Crystal  Symmetry  Case  measured  Method  Remark  Result
(111) body-centered cubic vanadium metal surface  -  3.4 Å thin film  V (bcc, Im-3m): mean surface energy 2.5 J/m²  DFT-HSE06  doubtful: it includes the strain energy of another functional's geometry  surface formation energy 2.53 J/m^2
VPd5  Cmmm  (100) surface, 5.8 Å film  -  DFT (LDA)  -  vacuum work function 4.95 eV
(110) Ag1 Pd1 Sr2 surface  Fm-3m  5.3 Å thin film  -  rev-vdW-DF2  doubtful: it includes the strain energy of another functional's geometry  surface formation energy 0.59 J/m^2
Cu2 Mg1 S4 Si1  Pmn2_1  -  band gap 3.2 eV (orthorhombic)  DFT (LDA)  -  computed max. energy gap near EF 1.613 eV; computed energy gap between occupied and unoccupied states 1.613 eV